| Crystal | Space group | System | Theory | Remark | Electron effective mass [electron masses] |
|---|---|---|---|---|---|
| titanium orthosilicate | Cmmm | - | WC | - | 0.82 |
| Sn2ZrTiO6 | Pmm2 | - | DFT-r2SCAN | doubtful | 1.48 |
| zirconium oxide | I4_1/amd | in the unit cell of TiO2 | DFT-r2SCAN | - | 0.49 |
| titanic chloride | P2/c | - | r2SCAN+rVV10 | doubtful | 4.03 |
| sodium hexafluoroscandate | Fm-3m | in the unit cell of Na3AlF6 | SCAN | doubtful: a control may not isolate what it is meant to, or may not be quite as described | 0.58 |
| ordered Hf0.5Zr0.5O2 | Pmmn | +0.5% axial strain in the [100] direction | DFT (LDA) | - | 0.83 |
| ordered Ge0.5Si0.5O2 | P6_3mc | - | r2SCAN+rVV10 | - | 0.51 |
| ordered Sn0.5Si0.5O2 | C2 | (010) biaxial strain, ε = +3% | DFT (LDA) | - | 0.62 |
| KScTi2O6 | I-42m | - | DFT-PBEsol | - | 1.26 |
| Cd2YNbO6 | Cc | - | DFT-r2SCAN | - | 0.66 |
| hafnium diselenide | - | sheet | DFT-PBE | - | 0.34 |
| Li2Cr3NbO8 | R-3m | - | revPBE | not the ground state | 0.96 |
| SrAg4SnO4 | C2 | - | r2SCAN+rVV10 | doubtful | 1.33 |
| In4GaBP6 | Cm | - | DFT-PBEsol | - | 0.14 |
| rhombohedral ScCuO2 | - | +2.25% [11-20]/[1-100] shear strain | PBEsol+D3(BJ)-ATM | doubtful | 0.62 |
| LaScBr4Cl2 | Pm | uniaxially strained by +1.5% along [001], zero transverse strain | DFT (LDA) | - | 1.76 |
| InGaPAs | P-4m2 | +1.5% biaxial strain in the (001) plane | DFT (LDA) | doubtful: the gap is so narrow that the bands may be inverted | 0.02 |
| Zn5STe4 | R3m | - | DFT-r2SCAN | - | 0.17 |
| ScGe2SbS5 | - | sheet, biaxial in-plane strain ε = +1% | DFT-PBE | - | 1.33 |
| SnWO5 | I4mm | - | DFT-PBEsol | doubtful | 1.08 |
| Zn2Sn2GeO8 | C2/m | in the unit cell of Cd2Sn2GeO8 | DFT-r2SCAN | - | 0.20 |
| MgZn6O7 | Imm2 | - | mBJ | - | 0.35 |
| InGa4AlN6 | Cm | - | DFT-PBEsol | - | 0.17 |
| Rb4SnO4 | P-1 | uniaxially strained by +3% along [100], zero transverse strain | DFT-PBE | - | 0.40 |